| Compound | Space group | Method | Mean bond length between the Mo site and its 6 nearest neighbours [Å] |
|---|---|---|---|
| AgMoP2S6 | P2/c | r²SCAN+rVV10 | 2.464 |
| Mo3Se3S2Te | Cm, #8 | r²SCAN+D3(BJ) | 2.518 |
| HfMo2VN4 | Cm | DFT (PBEsol) | 2.177 |